compound & space group & theory & remark & mixing energy relative to Cd$_{4}$ZnS$_{3}$Se$_{2}$ and Mg$_{4}$ZnS$_{3}$Se$_{2}$ in the Cm structure [meV per atom] \\
\hline
ordered Mg$_{0.6}$Cd$_{0.2}$Zn$_{0.2}$S$_{0.6}$Se$_{0.4}$ & Cm & sX-LDA & doubtful: it includes the strain energy of another functional's geometry & 3.098 \\